Calculated properties

- FeCs₃S₄ (I4/mmm): PBEsol (remark: not the ground state) net magnetic moment μ 0.53 Bohr magnetons per atom
- Pd₂Rh₇Ni (C2), ε_biax = +1.6% in the (001) plane, all other strains zero: r2SCAN net magnetic moment μ 0.35 Bohr magnetons per atom
- NiCo₂Cu (I4̄m2): r2SCAN net magnetic moment μ 1.11 Bohr magnetons per atom
- Mn3FeNi4 (I4/mmm): r2SCAN net magnetic moment μ 2.17 Bohr magnetons per atom
- Co3CuSn4 (P3m1): rVV10 (remark: doubtful: it relaxed to a cell whose proportions differ from the given one's by over 8%) net magnetic moment μ 0.46 Bohr magnetons per atom
- Fe₂WCSn (P4/mmm), ε_biax = +2% in the (001) plane, all other strains zero: mBEEF net magnetic moment μ 0.79 Bohr magnetons per atom
- GdRbTe₂ (R3̄m): LDA+U+SOC net magnetic moment μ 1.74 Bohr magnetons per atom
- Fe₂Si (P3̄m1), ε = +1.6% along [0001], all other strain components zero: HSE06 net magnetic moment μ 1.50 Bohr magnetons per atom